{"compound": "scission of surface-bound HCOOH into surface-bound HCO and OH on Mo(110) predosed with I to 5.3 atoms/nm²", "system": "1.12 nm² cell", "method": "rev-vdW-DF2", "remark": "this method missed its lab check on clean surfaces' barriers; the layer rearranges into a higher form than its reference, and a lower one may exist; any barrier to entering the layer is left out", "E_TS relative to the gas-phase reactant [eV]": -0.57}
{"compound": "HCOOH* → COOH* + H* on Ru(10-15) with 1.2 2,3-dimethylbutadiene molecules per nm² preadsorbed", "system": "1.69 nm² cell, dmbd: 2,3-dimethylbutadiene", "method": "optB88-vdW//rev-vdW-DF2", "remark": "the same calculation in rev-vdW-DF2 missed its lab check on clean surfaces' barriers; any barrier to entering the layer is left out", "E_TS relative to the gas-phase reactant [eV]": -0.88}
{"compound": "the reaction Si2H6* → SiH3SiH2* + H* on Si-terminated MnP-type RhSi(011) (axes b < a < c) precovered with 4.4 CH2CHCH2 per nm²", "system": "1.58 nm² cell", "method": "rev-vdW-DF2", "remark": "this method missed its lab check on clean surfaces' barriers; the barrier may be too high, as the path starts above the reactants' lowest state; the layer rearranges into a higher form than its reference, and a lower one may exist; the saddle is mainly another motion than the bond's breaking", "E_TS relative to the gas-phase reactant [eV]": 0.75}
{"compound": "the reaction CoH(PF3)4* → CoH(PF3)3* + PF3* on Si-terminated CoSi2(111) precovered with 2.7 N(CH3)2 per nm²", "system": "1.49 nm² cell", "method": "RPBE//rev-vdW-DF2", "E_TS relative to the gas-phase reactant [eV]": 2.43, "coverage-induced shift of the transition-state energy from its clean-surface value, both relative to the gas phase [eV]": 0.36}
{"compound": "reaction Ru(acac)2(CO)2* → Ru(acac)2(CO)* + CO* on Al-terminated RuAl(100) precovered with 11.2 H per nm²", "system": "1.61 nm² cell, acac: acetylacetonate", "method": "rev-vdW-DF2", "remark": "this method missed its lab check on clean surfaces' barriers; any barrier to entering the layer is left out", "E_TS relative to the gas-phase reactant [eV]": -4.14}
{"compound": "CH3CH(CH3)OH* dissociation to CH3C(CH3)OH* + H* on Cl/Ir(111) with 7.8 Cl atoms/nm²", "system": "1.03 nm² cell", "method": "r2SCAN+rVV10//rev-vdW-DF2", "remark": "the same calculation in rev-vdW-DF2 missed its lab check on clean surfaces' barriers; the barrier may be too high, as the path starts above the reactants' lowest state; the search may have missed a lower arrangement of the layer; the barrier may be too low, as DFT didn't follow the whole path; any barrier to entering the layer is left out", "E_TS relative to the gas-phase reactant [eV]": 0.06}
{"compound": "SiFI3* → SiI3* + F* on the Si/Ti-terminated C54-TiSi2(131) surface (lattice parameters a < b < c)", "method": "optB88-vdW//rev-vdW-DF2", "remark": "the same calculation in rev-vdW-DF2 missed its lab check; the path may rise further; it probably has a faster way to split; only an estimate, as no saddle converged", "E_TS relative to the gas-phase reactant [eV]": -2.04}
{"compound": "dissociation of adsorbed Al(CH3)3 into adsorbed Al(CH3)2 and adsorbed CH3 on Rh(211) bearing 1.7 acetylacetonate ligands per nm²", "system": "1.78 nm² cell, acac: acetylacetonate", "method": "optB88-vdW//rev-vdW-DF2", "remark": "the same calculation in rev-vdW-DF2 missed its lab check on clean surfaces' barriers; any barrier to entering the layer is left out; only an estimate, as no saddle converged", "E_TS relative to the gas-phase reactant [eV]": -2.21}
{"compound": "reaction Al(C2H5)3* → Al(C2H5)2* + C2H5* on Al/Sc-terminated Al3Sc(111) precovered with 2.5 (MeCp) per nm²", "system": "2.03 nm² cell", "method": "optB88-vdW//rev-vdW-DF2", "remark": "the same calculation in rev-vdW-DF2 missed its lab check on clean surfaces' barriers; the layer rearranges into a higher form than its reference, and a lower one may exist; may include a further rebuilding of the surface; any barrier to entering the layer is left out", "E_TS relative to the gas-phase reactant [eV]": 0.12}
{"compound": "elementary step Si2Cl6* → SiCl2SiCl3* + Cl* on the Cl-precovered (7.8 per nm²) Si-terminated NbSi2(10-12) surface", "system": "1.53 nm² cell", "method": "optB88-vdW//rev-vdW-DF2", "remark": "the same calculation in rev-vdW-DF2 missed its lab check on clean surfaces' barriers; the surface itself rearranges; counts from the reactant's rearranged layer; only an estimate, as no saddle converged", "E_TS relative to the gas-phase reactant [eV]": 1.61}
{"compound": "bond scission in adsorbed SiCl3F yielding SiCl2F* + Cl* on the Ni/Si termination of NiSi(010) (Miller indices for b < a < c)", "method": "RPBE//rev-vdW-DF2", "E_TS relative to the gas-phase reactant [eV]": 1.16}
{"compound": "reaction AlCl3* → AlCl2* + Cl* on Al/Ni-terminated NiAl(110) with 2.4 dmap (1-dimethylamino-2-propoxide) per nm² preadsorbed", "system": "1.64 nm² cell, dmap: 1-dimethylamino-2-propoxide", "method": "optB88-vdW//rev-vdW-DF2", "remark": "the same calculation in rev-vdW-DF2 missed its lab check on clean surfaces' barriers; the layer has a lower arrangement that the search missed; the saddle has no imaginary mode on a rigid slab; the layer rearranges into a higher form than its reference, and a lower one may exist; any barrier to entering the layer is left out", "E_TS relative to the gas-phase reactant [eV]": -2.13}
{"compound": "the reaction WCl6* → WCl5* + Cl* on Si-terminated tetragonal WSi2(112) precovered with 6.4 Cl per nm²", "system": "1.24 nm² cell", "method": "optB88-vdW//rev-vdW-DF2", "remark": "the same calculation in rev-vdW-DF2 missed its lab check on clean surfaces' barriers; the layer has a lower arrangement that the search missed; the barrier may be too high, as the path starts above the reactants' lowest state; the surface itself rearranges; the layer rearranges into a higher form than its reference, and a lower one may exist; may include a further rebuilding of the surface; any barrier to entering the layer is left out", "E_TS relative to the gas-phase reactant [eV]": -0.52}
{"compound": "dissociation of adsorbed SiCl4 into SiCl3* and Cl* on Si-terminated Mo3Si(110) bearing 3.7 PF3 per nm²", "system": "1.35 nm² cell", "method": "RPBE//rev-vdW-DF2", "remark": "a lower path may have been missed; DFT didn't follow the whole path", "E_TS relative to the gas-phase reactant [eV]": 2.05}